Simulation summary

(110) AgAuPdSn surface (F-43m, #216), 4.6 Å film; BEEF-vdW (remark: doubtful); density of states N(E) averaged over approximately E_F ± 0.2 eV: 0.454 states/eV per atom
Ca2MnRe3O16 (Cm); rVV10 (remark: doubtful); electron effective mass: 7.48 m_0